Computed values

GGA-PBEsol predicts that Hg2Zn3Se5 [R3m] has an elastic constant C44 of 18.36 GPa, a Poisson's ratio (Hill average) of 0.341, a longitudinal speed of sound in a polycrystal of 3.582 km/s, a transverse speed of sound in a polycrystal of 1.761 km/s and an elastic Debye temperature of 201.8 K.

GGA-PBEsol gives AgZn2InO4 [I-42m] an elastic constant C44 of 0.69 GPa and a Poisson's ratio (Hill average) of 0.472.

MACE-MPA-0 (machine-learned potential) gives RbK2ScBr6 [R3] an elastic constant C44 of 5.72 GPa, a Poisson's ratio (Hill average) of 0.327, a longitudinal speed of sound in a polycrystal of 2.502 km/s, a transverse speed of sound in a polycrystal of 1.268 km/s and an elastic Debye temperature of 124.1 K.

PET-MAD-S 1.6 (machine-learned potential) predicts that Al7P2Bi3Sb2 [R3m] has an elastic constant C44 of 27.94 GPa, a Poisson's ratio (Hill average) of 0.266, a longitudinal speed of sound in a polycrystal of 4.416 km/s, a transverse speed of sound in a polycrystal of 2.495 km/s and an elastic Debye temperature of 272.3 K.

PET-OMat-S (machine-learned potential) gives LiTaTe2 [P63/mmc] an elastic constant C44 of 41.02 GPa, a Poisson's ratio (Hill average) of 0.207, a longitudinal speed of sound in a polycrystal of 3.489 km/s, a transverse speed of sound in a polycrystal of 2.122 km/s and an elastic Debye temperature of 245.8 K.

PET-OMAD-S (machine-learned potential) gives HfCd [P4/nmm] an elastic constant C44 of 61.98 GPa, a Poisson's ratio (Hill average) of 0.275, a longitudinal speed of sound in a polycrystal of 3.478 km/s, a transverse speed of sound in a polycrystal of 1.939 km/s and an elastic Debye temperature of 234.2 K.

PET-OMat-S (machine-learned potential) gives RbNaCu2Se2 [P-3m1] an elastic constant C44 of 12.94 GPa, a Poisson's ratio (Hill average) of 0.266, a longitudinal speed of sound in a polycrystal of 3.721 km/s, a transverse speed of sound in a polycrystal of 2.102 km/s and an elastic Debye temperature of 242.9 K.

PET-MAD-S 1.6 (machine-learned potential) gives Al6P3As2Sb [P-4m2] an elastic constant C44 of 53.18 GPa, a Poisson's ratio (Hill average) of 0.258, a Vickers hardness (empirical estimate) of 6.058 GPa, a longitudinal speed of sound in a polycrystal of 6.184 km/s, a transverse speed of sound in a polycrystal of 3.534 km/s and an elastic Debye temperature of 413.1 K.

PET-OMat-S (machine-learned potential) predicts that Co2AlGa2 [P-3m1] has an elastic constant C44 of 56.88 GPa, a Poisson's ratio (Hill average) of 0.284, a longitudinal speed of sound in a polycrystal of 5.680 km/s, a transverse speed of sound in a polycrystal of 3.118 km/s and an elastic Debye temperature of 431.9 K.

HSE gives Co2CuAl [I4/mmm] (remark: doubtful: the cell isn't fully relaxed) an elastic constant C44 of 91.59 GPa and a largest spin moment on one atom of 2.094 μB.

HSE gives IrRhZnGa [F-43m] an elastic constant C44 of 117.1 GPa, a Poisson's ratio (Hill average) of 0.293, a longitudinal speed of sound in a polycrystal of 5.270 km/s, a transverse speed of sound in a polycrystal of 2.849 km/s and an elastic Debye temperature of 397.9 K.

SevenNet-l3i5 (machine-learned potential) gives La2S2HF [P-6m2] an elastic constant C44 of 33.38 GPa, a highest zone-centre vibration of the computed cell of 978.2 cm⁻¹, a Poisson's ratio (Hill average) of 0.299, a longitudinal speed of sound in a polycrystal of 4.918 km/s, a transverse speed of sound in a polycrystal of 2.634 km/s and an elastic Debye temperature of 327.9 K.

GGA-PBEsol predicts that Ga2B4As3Bi3 [P3m1] has an elastic constant C44 of 49.57 GPa, a Poisson's ratio (Hill average) of 0.217, a longitudinal speed of sound in a polycrystal of 4.665 km/s, a transverse speed of sound in a polycrystal of 2.803 km/s and an elastic Debye temperature of 340.4 K.

PET-OMAD-S (machine-learned potential) predicts that Ta5NbC6 [P-62m] has an elastic constant C44 of 140.9 GPa, a highest zone-centre vibration of the computed cell of 776.3 cm⁻¹, a Poisson's ratio (Hill average) of 0.298, a longitudinal speed of sound in a polycrystal of 6.027 km/s, a transverse speed of sound in a polycrystal of 3.231 km/s and an elastic Debye temperature of 469.6 K.

PET-OMat-S (machine-learned potential) predicts that LaZr2Ni [P4/mmm] has an elastic constant C44 of 20.51 GPa, a Poisson's ratio (Hill average) of 0.348, a longitudinal speed of sound in a polycrystal of 3.632 km/s, a transverse speed of sound in a polycrystal of 1.754 km/s and an elastic Debye temperature of 209.3 K.

PET-MAD-S 1.6 (machine-learned potential) predicts that Ta2W4Mo [R-3m] has an elastic constant C44 of 100.8 GPa, a Poisson's ratio (Hill average) of 0.287, a longitudinal speed of sound in a polycrystal of 4.409 km/s, a transverse speed of sound in a polycrystal of 2.409 km/s and an elastic Debye temperature of 314.6 K.

PET-OMAD-S (machine-learned potential) gives RhSn [P63/mmc] an elastic constant C44 of 95.54 GPa and a Poisson's ratio (Hill average) of 0.391.

GGA-PBEsol gives SrCaAuP [F-43m] an elastic constant C44 of 20.49 GPa, a Poisson's ratio (Hill average) of 0.278, a longitudinal speed of sound in a polycrystal of 3.887 km/s, a transverse speed of sound in a polycrystal of 2.155 km/s and an elastic Debye temperature of 248.7 K.

GGA-PBEsol predicts that CuAu-ordered Ga2AsSb [P-4m2] has an elastic constant C44 of 43.63 GPa, a Poisson's ratio (Hill average) of 0.253, a Vickers hardness (empirical estimate) of 5.248 GPa, a longitudinal speed of sound in a polycrystal of 4.389 km/s, a transverse speed of sound in a polycrystal of 2.523 km/s and an elastic Debye temperature of 283.2 K.

PET-MAD-S 1.6 (machine-learned potential) gives MgIn2GeN4 [I-4] an elastic constant C44 of 106.8 GPa, a Poisson's ratio (Hill average) of 0.284, a longitudinal speed of sound in a polycrystal of 6.439 km/s, a transverse speed of sound in a polycrystal of 3.535 km/s and an elastic Debye temperature of 491.7 K.

PET-MAD-S 1.6 (machine-learned potential) gives WIr2In [P4/mmm] an elastic constant C44 of 75.65 GPa, a Poisson's ratio (Hill average) of 0.300, a longitudinal speed of sound in a polycrystal of 4.425 km/s, a transverse speed of sound in a polycrystal of 2.364 km/s and an elastic Debye temperature of 312.2 K.

PET-MAD-S 1.6+D3(BJ) (machine-learned potential) predicts that YGe2NbO8 [I-4] has an elastic constant C44 of 64.77 GPa, a Poisson's ratio (Hill average) of 0.319, a longitudinal speed of sound in a polycrystal of 7.316 km/s, a transverse speed of sound in a polycrystal of 3.774 km/s and an elastic Debye temperature of 574.0 K.

PET-OMat-S (machine-learned potential) gives LaGaAl [P-6m2] an elastic constant C44 of 54.43 GPa, a Poisson's ratio (Hill average) of 0.195, a longitudinal speed of sound in a polycrystal of 4.910 km/s, a transverse speed of sound in a polycrystal of 3.022 km/s and an elastic Debye temperature of 341.1 K.

GGA-PBEsol gives InGa5AlSb7 [R3m] an elastic constant C44 of 25.05 GPa, a Poisson's ratio (Hill average) of 0.266, a Vickers hardness (empirical estimate) of 4.166 GPa, a longitudinal speed of sound in a polycrystal of 4.003 km/s, a transverse speed of sound in a polycrystal of 2.260 km/s and an elastic Debye temperature of 242.3 K.